{"compound": "Ba3Sc2O5F2", "space_group": "I4/mmm", "system": "calculated at 300 K", "method": "r2SCAN", "wavenumber below which modes carry 50% of the heat in a polycrystal with 100 nm grains [cm^-1]": 97, "wavenumber below which modes carry 90% of the heat in a polycrystal with 100 nm grains [cm^-1]": 350}